First-principles data

crystal & space group & system & theory & remark & result & observed \\
\hline
BaCuO$_4$ & P$\bar{1}$ & - & DFT-PBEsol & - & shear modulus (Hill average) 19.12 GPa; Young's modulus (Hill average) 51.30 GPa; Poisson's ratio (Hill average) 0.342; longitudinal speed of sound in a polycrystal 3.913 km/s; transverse speed of sound in a polycrystal 1.920 km/s & - \\
(110) RuCoCuAl surface & F$\bar{4}$3m & thickness t = 8.2 Å & HISS & doubtful: it includes the strain energy of another functional's geometry & surface energy 1.53 J/m² & - \\
ZrMoS$_4$ & P$\bar{3}$m1 & neutral native sulfur interstitial, 48-atom supercell & rVV10 & doubtful: the cells may differ in a second way, such as a distortion that only some of them made, so their differences needn't come from the stated change & density of states within about 0.4 eV of the Fermi level 0.298 states/eV per atom & - \\
pyrite-type palladium diarsenide & - & - & GAM & - & density of states within about 0.4 eV of the Fermi level 0.413 states/eV per atom & - \\
(001) iron surface & Fm$\bar{3}$m & thickness t = 6.8 Å & vdW-DF-C09 & - & work function 4.69 eV & Fe (bcc, Im-3m): work function 4.68 eV (single crystal, (001) face) \\
(001) BaSr$_2$Pd surface & Cmcm & thickness t = 5.2 Å & DFT-PBEsol & - & density of states within about 0.2 eV of the Fermi level 0.991 states/eV per atom & - \\
Sc$_2$Ir$_6$B & Fm$\bar{3}$m & - & TM & - & volume 14.2 Å³ per atom & - \\
MnPd$_4$Pt & C2/m & - & DFT-PBEsol & not the ground state & energy of mixing from MnPt5 and MnPd5 in the C2/m structure -16.33 meV/atom; Poisson's ratio (Hill average) 0.353; longitudinal speed of sound in a polycrystal 4.715 km/s; transverse speed of sound in a polycrystal 2.249 km/s; elastic Debye temperature 309.0 K & - \\
NbMoCo$_4$ & P$\bar{6}$m2 & - & PBEsol+DMFT & - & largest lasting moment of a d shell in the paramagnet 0.331 μB; largest instantaneous moment of a d shell 1.795 μB & - \\
Zr$_2$Rh$_2$In & P4/mbm & - & DFT-PBEsol & - & density of states within about 0.4 eV of the Fermi level 0.664 states/eV per atom & - \\
ScAgF4 & P21/c & (010) surface, 5.2 Å film & DFT (LDA) & doubtful: it includes the strain energy of another functional's geometry & surface energy 0.45 J/m² & - \\
La$_2$RuPt$_3$P$_4$ & P$\bar{4}$m2 & neutral native phosphorus interstitial, 30-atom supercell & OFR2 & - & density of states within about 0.4 eV of the Fermi level 0.369 states/eV per atom & - \\
ordered Y$_2$Si$_{0.5}$Ge$_{0.5}$Te & P2/m & arsenic on the tellurium site (site 1 of 2), 1 out of 8 & DFT-PBEsol & - & density of states within about 0.4 eV of the Fermi level 0.353 states/eV per atom & - \\
(110) AgZn$_4$ surface & I4/m & thickness t = 8.7 Å & r2SCAN+D3(BJ)-ATM & doubtful & density of states within about 0.2 eV of the Fermi level 0.263 states/eV per atom & - \\
Ti$_3$C$_2$Si MAX phase & - & niobium on the titanium site (3-fold site), 1 out of 24 & DFT-HSE06 & - & density of states within about 0.4 eV of the Fermi level 0.253 states/eV per atom & - \\
WC-type ZrSe & P$\bar{6}$m2 & neutral interstitial oxygen, supercell size: 54 atoms, chemical potential limit: Se-rich & DFT-HSE06 & doubtful: it includes the strain energy of another functional's geometry & defect formation energy -3.76 eV & - \\
Ag5Pb2O6 & P-31m & neutral C interstitial, 26-atom cell, from the pure elements & DFT-PBEsol & - & defect formation energy 0.96 eV & - \\
EuCa$_{3}$P$_{2}$Br$_{2}$ & Pm, #6 & - & DFT-HSE06 & - & calculated band gap 1.18 eV & - \\
RuH & Fm-3m & (110) surface, 11.2 Å film & DFT-r2SCAN & - & density of states within about 0.2 eV of the Fermi level 0.690 states/eV per atom & - \\
(001) YNi$_4$Sb$_2$ surface & P4$_2$/mnm & thickness t = 10.0 Å & DFT-r2SCAN & - & density of states within about 0.2 eV of the Fermi level 0.900 states/eV per atom & - \\
ordered Hf$_{0.5}$Zr$_{0.5}$S$_{1.25}$Te$_{0.75}$ & Pm & - & rVV10 & - & density of states within about 0.4 eV of the Fermi level 0.192 states/eV per atom & - \\
delafossite PdCoO2 & R-3m & Ca substituting for Pd, 1 in 7 & PET-OMAD-S (machine-learned potential) & - & substitution energy -2.83 eV & - \\
U$_2$Co$_2$Sn & P4/mbm & - & r2SCAN+SOC & doubtful & density of states within about 0.4 eV of the Fermi level 1.308 states/eV per atom; largest spin moment on one atom 1.584 μB; largest orbital moment on one atom, in size 0.928 μB & - \\
Ca$_4$Au$_3$Sb & I4/mmm & neutral antimony on the gold site (8-fold site), vs. pure elements, 32 atoms/cell & DFT-PBEsol & - & defect formation energy -0.64 eV & - \\
Ba$_3$Sr$_3$Ca & P6$_3$/m & - & DFT-PBEsol & - & density of states within about 0.4 eV of the Fermi level 1.510 states/eV per atom & - \\
Al4PAs2Sb & I-4 & - & GW (G0W0 from r2SCAN) & - & calculated band gap 1.80 eV & - \\
Hg2SiS4 & I-42m & (101) surface, 15.1 Å film & DFT-HSE06 & - & calculated smallest direct gap 2.846 eV & - \\
LaYAl$_2$ & Fm$\bar{3}$m & zinc on the aluminum site, 1 out of 16 & DFT (LDA) & - & density of states within about 0.4 eV of the Fermi level 0.521 states/eV per atom & - \\
ordered CsLi$_2$As$_{0.5}$Sb$_{0.5}$ & Pmm2 & zinc on the lithium site (next to 1 As, 3 Li and 2 Sb), 1 out of 16 & RS-DDH & doubtful & calculated widest gap near the Fermi level 0.649 eV & - \\
(10$\bar{1}$0) LaPd$_2$Ga surface & P6$_3$/mmc & thickness t = 3.8 Å & DFT-HSE06 & - & density of states within about 0.2 eV of the Fermi level 0.536 states/eV per atom & - \\
Sr$_2$TiRuO$_6$ & Fm$\bar{3}$m & - & MS-PBEl & - & energy of formation -2.46 eV per atom & - \\
(11$\bar{2}$0) ordered In$_{0.25}$Al$_{0.75}$As$_{0.5}$Sb$_{0.5}$ surface & R3m & thickness t = 8.5 Å & DFT (LDA) & - & electron affinity 4.17 eV & - \\